Calculated properties

Within PET-MAD-S 1.6 (machine-learned potential), Pt6GeSi2 (P31m) (+2.25% biaxial strain in the (0001) plane) is found to have a strain energy of 5.839 meV/atom and an avg. in-plane stress (+ = tension) of 2.727 GPa. Within MACE-MPA-0 (machine-learned potential), HfNbTi2O8 (Pmmm) (+1% biaxial strain in the (100) plane) is found to have an average volume per atom of 11.8 Å3/atom. InTiN2 (P4/mmm) was studied in PET-OMat-S (machine-learned potential), where its B0 equals 191 GPa. CSn9 (I-4) was studied in r²SCAN, where its E_f equals 0.24 eV/atom. AlIn3O6 (Cm) was studied in HSE06@PBE, where its calculated minimum direct band gap equals 2.446 eV. fluorite-type tin(IV) oxide was studied in r²SCAN (remark: doubtful), where its mean nearest-neighbor separation equals 2.199 Å, its cell parameter a equals 5.077 Å and its average nearest-neighbor distance at the 8-coordinate Sn site equals 2.199 Å. TiHfC2 (R-3m) was studied in PET-OMat-S (machine-learned potential), where its average volume per atom equals 11.4 Å3/atom. CoTi2YH6 (Amm2) was studied in MACE-MPA-0 (machine-learned potential), where its B0 equals 111 GPa. Nb2Hf3Se8Te2 (P3m1) was studied in PBE+D3(BJ), where its E_f equals -0.99 eV/atom. Within LDA, ZnSn3O4 (R3m) (at 0.5 GPa) is found to have an average volume per atom of 15.9 Å3/atom. Within PBEsol, SnPbSSe (Amm2) (at 6 GPa) is found to have a calculated Eg of 0.26 eV. Within PBEsol+U, TiSi3O8 (R-3m) (R-3m order with 38% unlike pairs) (remark: doubtful: it includes the strain energy of another functional's geometry) is found to have a configurational energy relative to the ordered R3m structure containing 50% unlike pairs of 1.521 meV/atom. GaScMgO4 (R3m) was studied in mBJ, where its direction-averaged hole mass mh (harmonic mean) equals 1.683 m_e. MoW2N3 (P-6m2) (-1% biaxial strain in the (0001) plane) was studied in PBE, where its DOS near EF (about ±0.2 eV) equals 0.516 states/eV per atom, its strain energy equals 4.411 meV/atom and its avg. in-plane stress (+ = tension) equals -6.957 GPa. Si4CGe3 (Amm2) (+0.8% uniaxial strain along [010]) was studied in PBE+D3(BJ), where its strain energy equals 0.639 meV/atom and its σ (uniaxial, tension positive) equals 1.317 GPa. Within TPSS, nickel rhodite (Fd-3m) (remark: not the ground state) is found to have a net magnetization of 0.00 μ_B/atom.